{"compound": "K2MoO4", "space_group": "C2/m", "method": "HSE", "computed band gap [eV]": 5.87}
{"compound": "rhombohedral Y7BBr12", "space_group": "R-3, no. 148", "method": "r2SCAN+rVV10", "Vzz(B) [×10²¹ V/m²]": 0.10, "asymmetry parameter of the electric field gradient at B": 0.00, "magnitude of the B quadrupole coupling constant [MHz]": 0.098, "highest nuclear quadrupole resonance frequency of boron [MHz]": 0.049}
{"compound": "tetragonal NiPt5Sb", "space_group": "P4/mmm, no. 123", "method": "r²SCAN", "volume per atom [Å^3/atom]": 16.5}
{"compound": "LaRu2AsN", "space_group": "Cmcm", "method": "r²SCAN", "lanthanum 5d density of states at the Fermi energy per eV per lanthanum atom": 0.24, "lanthanum 4f density of states at the Fermi energy per eV per lanthanum atom": 0.13, "ruthenium 4d density of states at the Fermi energy per eV per ruthenium atom": 0.74, "arsenic 4s density of states at the Fermi energy per eV per arsenic atom": 0.034, "arsenic 4p density of states at the Fermi energy per eV per arsenic atom": 0.13, "nitrogen 2p density of states at the Fermi energy per eV per nitrogen atom": 0.26}
{"compound": "cubic InPuF6", "space_group": "Fm-3m, no. 225", "method": "r2SCAN+U", "fully spin-polarised energy range at the top of the valence band [eV]": 4.35, "CBM offset between the two spin channels [eV]": 0.32}
{"compound": "orthorhombic CaBi2NpO8", "space_group": "Cmmm, no. 65", "method": "r²SCAN", "magnetisation μ0M [T]": 0.072, "Fermi-level spin polarization [%]": 27}
{"compound": "rhombohedral Mg16Al12S", "space_group": "R3m, no. 160", "method": "r²SCAN", "volume per atom [Å^3/atom]": 19.7}
{"compound": "monoclinic La2Ni3Si2", "space_group": "P21/c, no. 14", "method": "r²SCAN", "lightness in the CIE L*a*b* color space": 77, "CIE 1976 a* coordinate": -1, "CIELAB yellow-blue coordinate b*": 4, "colour coordinate C* (CIELAB)": 4}